Computed values

Calculations on a Zn–H defect pair (Zn<sub>Al</sub>–H<sub>i</sub>) in aluminium nitride (charge -1, spin 1/2, about Cs symmetry, nucleus: Al with 4 N at 1.84 to 1.91 Å, 3.9 Å from the atom with the most spin, mean of 2 alike) with DD-PBE0 on HSE06 geometries (remark: this charge is never the stable one) yield an e²qQ/h of ²⁷Al of -3.95 MHz and a N↑ − N↓ in the atom's Voronoi cell of 0.014 electrons. Calculations on interstitial Au in α-Al2O3 in R-3c (charge 0, spin 1/2, about C1 symmetry, nucleus: Al with 5 O at 1.77 to 1.99 Å, 2.41 Å from the atom with the most spin) with r2SCAN on HSE06 geometries (remark: this charge is never the stable one; the sign means little, as η is near 1) yield an e²qQ/h of ²⁷Al of 5.66 MHz.